DFT results

Calculations on the indium gallium aluminum antimonide InGa3Al4Sb8 in R3m, No. 160 with PBEsol (remark: without LO-TO splitting) yield a maximum zone-center phonon frequency (no LO-TO splitting) of 323 cm⁻¹.